Computed values

| Crystal | System | Method | Eckart tunneling correction factor for the highest transition state at 100 °C | Eckart tunneling correction factor for the highest transition state at 200 °C | Eckart tunneling correction factor for the highest transition state at 300 °C | Eckart tunneling correction factor for the highest transition state at 400 °C |
|---|---|---|---|---|---|---|
| O + Al(C₂H₅)₃ → OH + Al(C₂H₄)(C₂H₅)₂ (abstraction, gas phase) | - | ωB97M-V//ωB97X-D3(BJ) | 1 | 1 | 1 | 1 |
| gas-phase formation of WHF₅ and GeH₃F from WF₆ and GeH₄ via ligand exchange | - | ωB97M-V//ωB97X-D3(BJ) | 1.1 | 1 | 1 | 1 |
| RuOF₄(g) + HN(CH₃)₂(g) → RuO(N(CH₃)₂)F₃(g) + HF(g) | - | ωB97M-V//ωB97X-D3(BJ) | 1 | 1 | 1 | 1 |
| gas-phase ligand exchange PtH2(CH3)Cp + SiH4 → PtH3Cp + SiH3CH3 | - | ωB97M-V//ωB97X-D3(BJ) | 1.1 | 1 | 1 | 1 |
| gas-phase abstraction from Nb(CH₃O)₅ by NH₂ to form Nb(CH₃O)₄(HCHO) and NH₃ | - | ωB97M-V//ωB97X-D3(BJ) | 1 | 1 | 1 | 1 |
| the gas-phase ligand exchange ReF6 + SiH2I2 → ReF5I + SiH2FI | - | ωB97M-V//ωB97X-D3(BJ) | 1 | 1 | 1 | 1 |
| gas-phase formation of InH₂(CH₃) and SiH₃CH₃ from InH(CH₃)₂ and SiH₄ via ligand exchange | - | ωB97M-V//ωB97X-D3(BJ) | 1.1 | 1.1 | 1.1 | 1 |
| gas-phase protolysis SiH(N(CH3)2)3 + N2H4 → Si(N(CH3)2)3(NHNH2) + H2 | - | ωB97M-V//ωB97X-D3(BJ) | 3.6 | 2.1 | 1.6 | 1.4 |
| protonolysis reaction Rh(CH₃O)₂Cl(g) + CH₃OH(g) → Rh(CH₃O)₃(g) + HCl(g) | - | ωB97M-V//ωB97X-D3(BJ) | 1 | 1 | 1 | 1 |
| the gas-phase ligand exchange Ti(N(CH3)2)2Cl2 + SiH3N(CH3)2 → Ti(N(CH3)2)3Cl + SiH3Cl | - | ωB97M-V//ωB97X-D3(BJ) | 1 | 1 | 1 | 1 |
| gas-phase reaction Ni(CH₂CHCH₂)₂ + SiH₃N(CH₃)₂ → Ni(CH₂CHCH₂)(N(CH₃)₂) + SiH₃CH₂CHCH₂ | - | ωB97M-V//ωB97X-D3(BJ) (ωB97X-V for some structures) | 1 | 1 | 1 | 1 |
| protolytic ligand substitution of SnCl₄(g) with (CH₃)₃CNH₂(g) that produces Sn((CH₃)₃CNH)Cl₃(g) and releases HCl(g) | - | ωB97M-V//ωB97X-D3(BJ) | 1 | 1 | 1 | 1 |
| gas-phase formation of SiH₂(OCH₃)₂ and BH₂OCH₃ from SiH(OCH₃)₃ and BH₃ via ligand exchange | - | ωB97M-V//ωB97X-D3(BJ) | 1 | 1 | 1 | 1 |
| protonolysis reaction Ta(CH₃O)₂(OH)₃(g) + H₂O(g) → Ta(CH₃O)(OH)₄(g) + CH₃OH(g) | - | ωB97M-V//ωB97X-D3(BJ) | 1 | 1 | 1 | 1 |
| gas-phase protolysis RuCp2 + CH3C(O)OH → Ru(CH3C(O)O)Cp + CpH | - | ωB97M-V//ωB97X-D3(BJ) | 1.1 | 1.1 | 1 | 1 |
| gas-phase abstraction from IrCl(CO)₃ by SiCl₃ to form Ir(CO)₃ and SiCl₄ | - | ωB97M-V//ωB97X-D3(BJ) | 1 | 1 | 1 | 1 |
| oxidative addition IrH(PF₃)₃(g) + SiH₂Cl₂(g) → IrH(SiH₂Cl)Cl(PF₃)₃(g) | - | ωB97M-V//ωB97X-D3(BJ) | 1 | 1 | 1 | 1 |
| gas-phase reaction between Ta(N(CH₃)₂)5 and SiH₂Cl₂ that forms TaH(N(CH₃)₂)4 and SiHCl₂N(CH₃)₂ | - | ωB97M-V//ωB97X-D3(BJ) | 1 | 1 | 1 | 1 |
| gas-phase ligand exchange Ta((CH3)3CN)(N(CH3)2)3 + SiH2Cl2 → Ta((CH3)3CN)(N(CH3)2)2Cl + SiH2ClN(CH3)2 | - | ωB97M-V//ωB97X-D3(BJ) | 1 | 1 | 1 | 1 |
| the gas-phase protolysis Ru(acac)3 + HI → Ru(acac)2I + Hacac | Hacac: acetylacetone (enol), acac: acetylacetonate | ωB97M-V//ωB97X-D3(BJ) | 1 | 1 | 1 | 1 |
| gas-phase protolysis Ir(CH2CHCHCH2)Cp + HCOOH → Ir(CH2CHCHCH2)(HCOO) + CpH | - | ωB97M-V//ωB97X-D3(BJ) | 3.8 | 2.3 | 1.8 | 1.5 |
| protonolysis of SiH₂(N(CH₃)₂)(OCH₃) by CH₃OH in the gas phase, yielding SiH(N(CH₃)₂)(OCH₃)₂ and H₂ | - | ωB97M-V//ωB97X-D3(BJ) | 2.7 | 1.8 | 1.5 | 1.3 |
| the gas-phase silylation Cu(hfac)(cod) + SiH4 → Cu(SiH3)(cod) + Hhfac | Hhfac: hexafluoroacetylacetone (enol), cod: 1,5-cyclooctadiene, hfac: hexafluoroacetylacetonate | ωB97M-V//ωB97X-D3(BJ) | 1 | 1 | 1 | 1 |
| the gas-phase addition WOCl4 + HF → W(OH)Cl4F | - | ωB97M-V//ωB97X-D3(BJ) | 2.8 | 1.8 | 1.5 | 1.3 |